formula	space group	system	functional	mean atomic volume [Å³ per atom]
YCuMnGe2	I-4m2	-	MACE-MPA-0 (machine-learned potential)	17.5
K2CsPO4	I-42m, tetragonal	at a pressure of 5 GPa	PBEsol	16.7